## Ni₇₂Al₁₈C₁₀ (amorphous), quenched from the melt, started from a ferromagnetic spin configuration
LDA on PBEsol geometries results
remark: some light atoms bonded to each other; a learned potential made the glass
mean magnitude of the local magnetic moments: 0.00 μB
peak magnitude of the atomic magnetic moments: 0.00 μB

## Al3Ti [I4/mmm], antisite disorder, D022 structure, long-range order parameter 0.00, where 1 is ordered and 0 random, begun with parallel moments
LDA on PBEsol geometries results
remark: a cell changed shape, which a film might not allow; relaxed without spin
average local moment magnitude: 0.00 μB
highest absolute value of the atom-resolved magnetic moments m_i: 0.00 μB

## Al [Fm-3m, no. 225], random substitution of aluminum by cobalt, 12.0 per 100 host sites, ferromagnetic initial configuration
LDA on PBEsol geometries results
average local moment magnitude: 0.00 μB
highest absolute value of the atom-resolved magnetic moments m_i: 0.00 μB